Simulation summary

Calculations on triclinic C$_{8}$H$_{8}$N$_{4}$S in P$\bar{1}$, No. 2 with r2SCAN+rVV10 yield an elastic constant C$_{45}$ of -1.4 GPa, an elastic constant C$_{46}$ of 1.8 GPa and an elastic constant C$_{56}$ of -2.0 GPa.

With DFT (r2SCAN), we obtain for rhombohedral La$_{3}$ScAl$_{8}$ intermetallic in R3m, No. 160 an elastic constant C$_{11}$ of 134 GPa, an elastic constant C$_{12}$ of 42.5 GPa, an elastic constant C$_{13}$ of 45.5 GPa, an elastic constant C$_{33}$ of 130 GPa, an elastic constant C$_{44}$ of 52.3 GPa and an elastic constant C$_{14}$ of 7.2 GPa.

With DFT (r2SCAN), we obtain for monoclinic Mg$_{8}$Pt$_{2}$In intermetallic in C2/m, No. 12 an elastic constant C$_{11}$ of 95.9 GPa, an elastic constant C$_{12}$ of 33.6 GPa, an elastic constant C$_{13}$ of 29.1 GPa, an elastic constant C$_{22}$ of 92.2 GPa, an elastic constant C$_{23}$ of 31.0 GPa and an elastic constant C$_{33}$ of 83.9 GPa.

With DFT (r2SCAN), we obtain for tetragonal PrAlGe (praseodymium aluminum germanide) in I4$_{1}$md, No. 109 an elastic constant C$_{11}$ of 130 GPa, an elastic constant C$_{12}$ of 46.8 GPa, an elastic constant C$_{13}$ of 50.5 GPa, an elastic constant C$_{33}$ of 183 GPa, an elastic constant C$_{44}$ of 61.6 GPa and an elastic constant C$_{66}$ of 70.6 GPa.

Calculations on orthorhombic MgPd$_{8}$Al$_{2}$ intermetallic in Immm, No. 71 with DFT (r2SCAN) yield an elastic constant C$_{44}$ of 53.7 GPa, an elastic constant C$_{55}$ of 68.3 GPa and an elastic constant C$_{66}$ of 58.3 GPa.

Calculations on monoclinic Ba$_{2}$CoMnAl$_{2}$F$_{14}$ in C2/c, No. 15 with r2SCAN+U yield an elastic constant C$_{11}$ of 109 GPa, an elastic constant C$_{12}$ of 61.3 GPa, an elastic constant C$_{13}$ of 45.2 GPa, an elastic constant C$_{22}$ of 128 GPa, an elastic constant C$_{23}$ of 48.5 GPa and an elastic constant C$_{33}$ of 146 GPa.

Calculations on triclinic BaAg$_{2}$SiTeS$_{3}$ in P1, No. 1 with r2SCAN+rVV10 yield an elastic constant C$_{11}$ of 65.7 GPa, an elastic constant C$_{12}$ of 32.6 GPa, an elastic constant C$_{13}$ of 36.0 GPa, an elastic constant C$_{22}$ of 49.3 GPa, an elastic constant C$_{23}$ of 21.7 GPa and an elastic constant C$_{33}$ of 73.0 GPa.

Calculations on tetragonal Ca$_{5}$InGa$_{4}$ intermetallic in P4/mmm, No. 123 with DFT (r2SCAN) yield an elastic constant C$_{11}$ of 60.0 GPa, an elastic constant C$_{12}$ of 30.2 GPa, an elastic constant C$_{13}$ of 32.7 GPa, an elastic constant C$_{33}$ of 58.1 GPa, an elastic constant C$_{44}$ of 44.5 GPa and an elastic constant C$_{66}$ of 44.2 GPa.